DFT results

rev-vdW-DF2 gives Ti(N(CH3)2)4 adsorbed on Si-terminated C54-TiSi2(111) precovered with 3.9 N(CH3)2 per nm² (1.82 nm² cell) (remark: the search may have missed a lower arrangement of the layer) a maximum Ti–N bond distance in the adsorbate of 1.94 Å and a C–N bond length in the adsorbate of 1.45 Å.
HSE06 at r2SCAN's lattice gives the gallium-hydrogen pair (Ga_{As}–H_{i}) in zincblende GaAs (charge -1, Cs symmetry, local vibrational mode: the 2nd highest of 3) (remark: the cell may be too small) a harmonic frequency calculated in the 64-atom host supercell with one k-point of 980 cm-1.
DFT-r2SCAN gives Ru_i in amorphous ZrSiO4 (charge state -1, averaged over the lowest-energy site in each cell) (remark: this method missed its lab check; a learned potential made the glass) a d_min(Ru–X), X = any neighbouring atom of 1.99 Å.
PBE0-D3(BJ)//ωB97X-D3(BJ) predicts that the gas-phase ligand exchange Hf(N(CH3)2)4 + SiCl4 → Hf(N(CH3)2)3Cl + SiCl3N(CH3)2 (remark: not checked against measurements) has a molar reaction enthalpy ΔrH at T = 298 K of -106.8 kJ/mol.